Within r2SCAN+rVV10, ZrCl4 on mono-Cl-terminated Ge(100)-(2×1), both dimer atoms carrying one Cl each (intact molecule, surface coverage 0.78 nm^-2) is found to have a d_min(Zr_ads-Cl_surf) of 2.97 Å and a largest adsorption-induced change in Zr-Cl bond length of 0.118 Å.